DFT results

RbH2ICl8 (P-1, No. 2) by r2SCAN+rVV10 -> electron effective mass 4.00 m0
K2Ho2PaS6 (C2/m) by r2SCAN+rVV10 -> electron effective mass 1.40 m0
Cs2RuCl6 (Fm-3m, No. 225) by r2SCAN+rVV10 -> electron effective mass 4.30 m0
CsPmMo2O8 (P-3m1, No. 164) by r²SCAN -> electron effective mass 1.50 m0
La2UN4 (Pbam) by r²SCAN -> electron effective mass 2.90 m0
NaIn2MoF8 (C2/m, No. 12) by r2SCAN+U -> electron effective mass 1.00 m0
AgAuCr2Se4 (P-6m2) by r²SCAN -> electron effective mass 0.75 m0
Sr(VO)2(PO4)2 (Fdd2, No. 43) by r2SCAN+U -> electron effective mass 2.80 m0
MgSc2HfS6 (R3, No. 146) by r²SCAN -> electron effective mass 1.40 m0
C10H8Cl2N8Zn (Cc, No. 9) by r2SCAN+rVV10 -> electron effective mass 9.50 m0
K5CuSb2 (R-3m, No. 166) by r2SCAN+rVV10 -> electron effective mass 0.23 m0
Ba2ZnZrS5 (Cmc21, No. 36) by r2SCAN+rVV10 -> electron effective mass 0.63 m0
Tl3YAs2O6 (P-3m1, No. 164) by r²SCAN -> electron effective mass 2.80 m0
α-AgSbS2 (C2/c) by r²SCAN -> electron effective mass 0.71 m0
NaTiVCl6 (C2/c, No. 15) by r2SCAN+U -> electron effective mass 24.00 m0
C7H8N2O4S (P-1) by r2SCAN+rVV10 -> electron effective mass 15.00 m0